bare (100) face of TiN, surface Ti atom (bonded to 5 N, and to O of the adsorbate; 0.2 Å above the adsorbate-free surface's top heavy atom; one of 2 alike) beside reacted H2O2 (split into 2 × OH (on Ti)), areal coverage of 0.86 per square nanometer by r2SCAN on r2SCAN+rVV10 geometries (remark: other products may be lower) -> Bader charge of Ti (ground state) 2.03 e, Bader charge of Ti (with the core hole, counting its charge) 1.67 e, range of the initial-state Ti 2p3/2 shifts over the like atoms (highest less lowest) 0.06 eV
hydroxylated anatase TiO2 (001) facet with 4.7 singly coordinated OH groups per nm², Ti atom (in Cl2Ti; bonded to 2 Cl, and to 2 O of the surface) of the adsorbed product of the step O-H* + O-TiCl3* → (O)2TiCl2* + HCl (earlier: TiCl4 binds at O-H and loses Cl as HCl), areal coverage of 0.78 per square nanometer by r2SCAN on r2SCAN+rVV10 geometries (remark: the real surface's full reconstruction is left out; the product may have lower forms) -> Bader charge of Ti (ground state) 2.13 e, Bader charge of Ti (with the core hole, counting its charge) 1.91 e, adsorbate's gain of Bader electrons with the core hole (which overstates the charge transfer) 0.68
clean C54 TiSi2(001) surface, surface Ti atom (bonded to 8 Si, and to N of the adsorbate; 0.2 Å above the adsorbate-free surface's top heavy atom; one of 3 alike) beside reacted Ta(NMe2)5 (split into C8H24N4Ta (on Si and Ti) and C2H6N (on Ti)), areal coverage of 0.64 per square nanometer by r2SCAN on r2SCAN+rVV10 geometries (remark: the thin slab distorts; the surface is metastable, as it has a lower form; other products may be lower) -> Bader charge of Ti (ground state) 1.44 e, Bader charge of Ti (with the core hole, counting its charge) 1.04 e, range of the initial-state Ti 2p3/2 shifts over the like atoms (highest less lowest) 0.21 eV
monoclinic HfO2(010) slab contacted on both sides by TiN(001), Ti atom (bonded to 5 N at 2.05 to 2.13 Å and 1 O at 2.12 Å; bonded to the added O; 2.2 Å into the electrode from the electrode's outer plane) at O on N's site (in the electrode's outer plane) in a stack by DFT-r2SCAN (remark: one small model of the interface; the stack has a lower, rebuilt form) -> Bader charge of Ti (ground state) 1.83 e
pristine W(110), Ti atom (in Cl2Ti; bonded to 2 Cl, and to 4 W of the surface) of reacted TiCl4 (split into Cl2Ti (on W) and 2 × Cl (on W)), areal coverage of 0.88 per square nanometer by r2SCAN on r2SCAN+rVV10 geometries (remark: other products may be lower) -> Bader charge of Ti (ground state) 1.32 e, Bader charge of Ti (with the core hole, counting its charge) 0.94 e, adsorbate's gain of Bader electrons with the core hole (which overstates the charge transfer) 1.29